Computed values

* Al12W2NbTi in I4/mmm: r²SCAN density of states N(E) averaged over approximately E<sub>F</sub> ± 0.4 eV 0.268 states/eV per atom